DFT results

compound & space group & method & result \\
\hline
silver gallate & I$\bar{4}$2d & r2SCAN & elastic stiffness constant C$_{11}$ 147 GPa; elastic stiffness constant C$_{12}$ 122 GPa; elastic stiffness constant C$_{13}$ 103 GPa; elastic stiffness constant C$_{33}$ 112 GPa; elastic stiffness constant C$_{44}$ 10.2 GPa; elastic stiffness constant C$_{66}$ 36.8 GPa \\
LaCuSeS & P2$_{1}$/c & r2SCAN & elastic stiffness constant C$_{11}$ 78.8 GPa; elastic stiffness constant C$_{12}$ 49.4 GPa; elastic stiffness constant C$_{13}$ 51.0 GPa; elastic stiffness constant C$_{22}$ 146 GPa; elastic stiffness constant C$_{23}$ 49.0 GPa; elastic stiffness constant C$_{33}$ 106 GPa \\
Tl2Cu2TeO6 & C2/m & r2SCAN & hole mass along an axis tilted 7° from [10$\bar{1}$] 0.78 m_0; hole effective mass along [010] 2.3 m_0; hole mass along an axis tilted 19° from [101] 2.6 m_0 \\
ScTa2Ir9 & P4/mmm & r2SCAN & Ta quadrupolar coupling constant C$_{Q}$ (absolute value) 126 MHz; highest-frequency Ta NQR line 26.9 MHz \\
AuClF2 & Pnna & r²SCAN+rVV10 shifted to the HSE06 gap & optical absorption edge at 1 μm⁻¹ (direct transitions only) 3.69 eV; calculated excess of the optical onset over the energy gap 0.29 eV; optical absorption edge at 10 μm⁻¹ (direct transitions only) 3.86 eV; absorption coefficient at 589 nm from direct transitions 0.00 per μm; limiting efficiency of a 0.5-micrometre-thick solar cell based on the direct absorption spectrum 0.8 % \\
SrAgZnSi2 & I-4m2 & r2SCAN & interband ε$_{2}$ at 3 eV 17; interband ε$_{2}$ at 5 eV 7.1 \\
Zn$_{6}$GaAl$_{12}$ & R$\bar{3}$ & r2SCAN & interband ε$_{2}$ at 3 eV 8.3; interband ε$_{2}$ at 5 eV 1.3 \\
LaFeO$_{2}$(O$_{2}$) & P$\bar{1}$ & r²SCAN+U & splitting between the top valence band and the next same-spin band 0.15 eV \\